DFT results

| Crystal | Symmetry | System | Theory | Remark | H2S dissociated-state energy with the fragments next to each other (r2SCAN meta-GGA) [eV] |
|---|---|---|---|---|---|
| (100) La2Pt4AlSi3 surface | P-4m2 | - | r2SCAN | on the LaPt2AlSi side of (100), S next to Al and La, H to Pt and Si | -2.59 |
| (111) NiRuGa2 surface | P4/mmm | - | r2SCAN | on (111), S next to Ga and Ru, H to Ni and Ru | -1.14 |
| (11-21) CaPdPb surface | P-62m | - | r2SCAN | on the PdPb side of (11−21), S next to Ca, H to Ca and Pd | -1.52 |
| (001) Er5Pd2Te surface | I4/mcm | - | r2SCAN | on (001), next to Er | -5.83 |
| GdPd3 | Pm-3m | (111) surface | r2SCAN | on (111), next to Gd and Pd | -1.91 |
| Ce2NiRu | P21/c | (100) surface | r2SCAN | on (100), S next to Ce, H to Ce and Ni | -2.47 |
| (10-14) WNiP2 surface | P6_3/mmc | - | r2SCAN | on (10−14), next to W | -2.81 |
| (010) Tm5Ni2In4 surface | Pbam | - | r2SCAN | on (010), S next to Tm, H to In and Tm | -3.08 |
| (101) YPd2Ga surface | Pnma | - | r2SCAN | on (101), next to Pd and Y | -2.30 |
| (31-1) Pd6Au3Ga surface | P2_1/m | - | r2SCAN | on (31−1), S next to Pd, H to Au and Pd | -1.52 |
| (112) Ca3Pd4P4 surface | Pmmm | - | r2SCAN | on (112), S next to Ca and Pd, H to Pd | -1.23 |
| (10-10) Ni3In surface | P6_3/mmc | - | r2SCAN | on (10−10), S next to In and Ni, H to Ni | -1.51 |
| SmPdGa | Pnma | (101) surface | r2SCAN | on (101), next to Pd and Sm | -2.74 |
| (100) WMoNiP3 surface | C2/m | - | r2SCAN | on the Ni4P side of (100), S next to Ni and P, H to P | -1.23 |
| (11-21) SrPd2Zn3 surface | P6/mmm | - | r2SCAN | on (11−21), S next to Sr and Zn, H to Pd and Zn | -1.43 |
| LaNiIn4 | Cmcm | (112) surface | r2SCAN | on (112), S next to La and Ni, H to In and La | -1.51 |